Computed values

compound & symmetry & theory & result \\
\hline
Co1 Ir3 & C2/m, No. 12 & DFT (r2SCAN) & average net Bader charge per Co atom 0.53 e; average net Bader charge per Ir atom -0.18 e \\
Be2(BO3)Cl & R-3c & hybrid DFT (HSE06) & computed smallest direct band-gap energy Eg,dir 7.40 eV; computed Eg (with SOC) 7.36 eV \\
P2 V1 W1 & P-3m1, No. 164 & DFT (r2SCAN) & Vzz(V) -1.24 ×10²¹ V/m²; (Vxx − Vyy)/Vzz at the V site 0.00; V quadrupolar coupling magnitude 1.56 MHz; highest pure quadrupole resonance frequency of vanadium 0.334 MHz; Vzz(W) -10.6 ×10²¹ V/m²; (Vxx − Vyy)/Vzz at the W site 0.00 \\
ScFeRu2C & P4/mmm & DFT (r2SCAN) & elastic constant C11 420 GPa; elastic constant C12 154 GPa; elastic constant C13 102 GPa; elastic constant C33 406 GPa; elastic constant C44 64.9 GPa; elastic constant C66 138 GPa \\
Ra3CdGe2O8 & P-3m1 & DFT (r2SCAN) & Vzz(Cd) -2.98 ×10²¹ V/m²; (Vxx − Vyy)/Vzz at the Cd site 0.00; Vzz(Ge) -6.64 ×10²¹ V/m²; (Vxx − Vyy)/Vzz at the Ge site 0.00; Ge quadrupolar coupling magnitude 31.5 MHz; highest pure quadrupole resonance frequency of germanium 5.25 MHz \\
Li3 S8 V1 Y3 & R-3m, No. 166 & r2SCAN shifted to the HSE06 gap & refractive index in the long-wavelength limit 2.49; optical permittivity ε_opt 6.21; refractive index at 589 nm 2.71; double refraction at long wavelengths 0.225; birefringence Δn at 589 nm 0.253; energy at which direct absorption first reaches 1 per micrometre 1.69 eV \\
In3 La4 Sn1 & I4/mmm, No. 139 & DFT (r2SCAN) & real permittivity ε′ at 633 nm -7.5; imaginary part of the relative permittivity at 633 nm 20 \\
C1 Mn1 Mo1 Si2 Y2 & Cm, No. 8 & DFT (r2SCAN) & yttrium 4d occupation number per atom 2.1; molybdenum 4d occupation number per atom 5.3; centre of gravity of the occupied Mo 4d states with respect to the Fermi energy -2.76 eV; manganese 3d occupation number per atom 5.7; centre of gravity of the occupied Mn 3d states with respect to the Fermi energy -2.49 eV; silicon 3p occupation number per atom 3.0 \\